| compound | space group | theory | calculated band gap [eV] |
|---|---|---|---|
| NaCuH2S2 | Pccm | HSE | 2.98 |
| Al5GaP6 | P31m | HSE06@PBE | 2.47 |